Computed values

| crystal | symmetry | case | theory | minimum distance between the two manganese atoms [Å] |
|---|---|---|---|---|
| MnCd7As16 | C2, no. 5 | near configuration | HSE06 | 4.205 |
| Hf2Ti7MnNb2N12 | Cm, no. 8 | near configuration | r2SCAN | 2.908 |